Calculations on the complex formed by a N substitutional and an Au substitutional in diamond cubic Si (charge 0, spin 1, about C3v symmetry, nucleus: Si with 4 Si at 2.34 to 2.36 Å, 3.82 Å from the atom with the most spin, mean of 3 alike) with DD-PBE0 on HSE06 geometries (remark: the ground state is unsure; the isotropic part lacks core polarization) yield an isotropic ²⁹Si hyperfine coupling a of 2.68 MHz and an axial ²⁹Si hyperfine coupling b (A∥ = a + 2b) of 0.39 MHz.
Calculations on an Al dopant on a Si site in 4H-SiC (P6₃mc) (4H polytype, charge 0, spin 1/2, on the hexagonal site of Si, about C1 symmetry, nucleus: Si with 4 C at 1.85 to 1.90 Å, 1.85 Å from the atom with the most spin, mean of 2 alike) with PBEsol on HSE06 geometries (remark: the cell is far too small for this state; sensitive to the k-mesh; the isotropic part lacks core polarization) yield an isotropic ²⁹Si hyperfine coupling a of 5.23 MHz and an axial ²⁹Si hyperfine coupling b (A∥ = a + 2b) of -0.30 MHz.